First-principles data

PBEsol gives monoclinic RuNi3Ge2Si2 in Pm (-1% isotropic strain within the (001) plane) a mean density of states in a window of roughly ±0.2 eV centred on EF of 0.244 states/eV per atom, a strain energy per atom of 2.482 meV/atom and a mean in-plane stress σ∥ (positive = tensile) of -3.028 GPa.
r²SCAN+D3(BJ) gives Hf2TiSe4Te2 in P3m1 a mean density of states in a window of roughly ±0.2 eV centred on EF of 0.259 states/eV per atom.